Simulation summary

crystal	functional	remark	result
Zr grain-boundary diffusion in fcc Rh along the Σ5 (210)[001] symmetric tilt boundary	GGA-PBEsol	the same calculation in r2SCAN missed its lab check	activation enthalpy of diffusion in the [001] direction, including any defect formation enthalpy 2.45 eV; activation enthalpy of diffusion in the [1-20] direction, including any defect formation enthalpy 2.82 eV; change in diffusion activation energy from bulk to boundary (direction of lowest activation energy) -1.35 eV; activation energy in the easiest direction minus the bulk value, plus the segregation energy -2.07 eV
B diffusion along the Σ19 (116)[1-10] symmetric tilt grain boundary in bcc W	r2SCAN meta-GGA	this method missed its lab check; may depend on the cell's width	activation enthalpy of diffusion in the [33-1] direction, including any defect formation enthalpy 3.86 eV; change in diffusion activation energy from bulk to boundary (direction of lowest activation energy) -0.18 eV; activation energy in the easiest direction minus the bulk value, plus the segregation energy -4.31 eV
diffusion of In through the fcc Ir lattice	RPBE	the same calculation in r2SCAN missed its lab check	Arrhenius activation energy for diffusion, including any point-defect formation term 3.67 eV
Cl diffusion along the Σ13 (431)[-111] symmetric tilt grain boundary in fcc Cu	GGA-PBEsol	the same calculation in r2SCAN missed its lab check	activation enthalpy of diffusion in the [-111] direction, including any defect formation enthalpy 1.37 eV; activation enthalpy of diffusion in the [2-57] direction, including any defect formation enthalpy 1.37 eV